- tetragonal NiW in No. 123, (001) biaxial strain, ε = -0.8%: DFT-r2SCAN volume 13.0 Å³/atom